Computed values

Compound	Method	Remark	Result
single Al atom adsorbed on Au(111)	transition-state theory on PBEsol with r²SCAN+rVV10's prefactor	the same calculation in r2SCAN+rVV10 missed its lab check on barriers; the prefactor is assumed, and may be tenfold off	rate per path of exchange with a surface atom (25 °C) 1.4e+07 s⁻¹; rate per path of exchange with a surface atom (100 °C) 1.7e+08 s⁻¹; rate per path of exchange with a surface atom (250 °C) 3e+09 s⁻¹; rate per path of exchange with a surface atom (400 °C) 1.5e+10 s⁻¹
gas-phase reaction WOBr4 → WBr4 + O	PBE0-D3(BJ)	not checked against measurements	reaction enthalpy at 298 K 551.4 kJ/mol; reaction entropy at 298 K and 1 bar 147 J/(mol K)